crystal  symmetry  case  theory  result
Pb2TiRuO6  P4/mmm  -  MACE-MPA-0 (machine-learned potential)  lowest zone-center optical phonon frequency (negative if imaginary) -100.8 1/cm
thallium zinc sulfide Tl2ZnS2  No. 72  -  PET-OMAD-S (machine-learned potential)  lowest zone-center optical phonon frequency (negative if imaginary) 31.83 1/cm
Zr4PbC2Se  No. 187  -  MACE-MPA-0 (machine-learned potential)  lowest zone-center optical phonon frequency (negative if imaginary) 42.98 1/cm
Ta2Mo3 intermetallic  No. 139  -  HSE  lowest zone-center optical phonon frequency (negative if imaginary) 84.53 1/cm
Cs2Cd2AsBi  No. 99  -  PET-OMAD-S (machine-learned potential)  lowest zone-center optical phonon frequency (negative if imaginary) 40.61 1/cm
copper indium bromide CuInBr4  No. 12  -  optB88-vdW  lowest zone-center optical phonon frequency (negative if imaginary) 37.22 1/cm
Ta2CrAg intermetallic  No. 123  -  GGA-PBEsol  lowest zone-center optical phonon frequency (negative if imaginary) 81.24 1/cm
zirconium titanium chromium nitride Zr4TiCrN6  No. 12  -  MACE-MPA-0 (machine-learned potential)  lowest zone-center optical phonon frequency (negative if imaginary) 77.10 1/cm
magnesium zinc mercury telluride MgZnHg2Te4  No. 121  -  PET-MAD-S 1.6+D3(BJ) (machine-learned potential)  lowest zone-center optical phonon frequency (negative if imaginary) 35.32 1/cm
neodymium iron rhodium oxide Nd2FeRhO6  No. 123  -  PET-OMat-S (machine-learned potential)  lowest zone-center optical phonon frequency (negative if imaginary) -260.9 1/cm
CdSnMg2Te4  I-4  -  GGA-PBEsol  lowest zone-center optical phonon frequency (negative if imaginary) 28.38 1/cm; strong-absorption onset (α = 10 μm⁻¹) 1.599 eV; reflectance at 589 nm 27.03 %; real refractive index (589 nm) 3.019; 589 nm extinction coefficient 0.630; real refractive index (193 nm) 1.195
C2H6N4Se2  No. 14  P = 3 GPa  PET-MAD-S 1.6+D3(BJ) (machine-learned potential)  lowest zone-center optical phonon frequency (negative if imaginary) 69.81 1/cm
Si3Ge5  P-43m  -  DFT-LDA  lowest zone-center optical phonon frequency (negative if imaginary) 82.93 1/cm
Fe7Pd intermetallic  No. 47  -  rVV10  lowest zone-center optical phonon frequency (negative if imaginary) 82.15 1/cm
yttrium iridium silicide Y4Ir7Si6  No. 229  -  GGA-PBEsol  lowest zone-center optical phonon frequency (negative if imaginary) 70.63 1/cm
K2CdSiSe4  No. 121  -  GGA-PBEsol  lowest zone-center optical phonon frequency (negative if imaginary) 34.46 1/cm; orientationally averaged electronic relative permittivity ε_r,∞ 4.853; long-wavelength refractive index n_∞ averaged over polarisation directions 2.203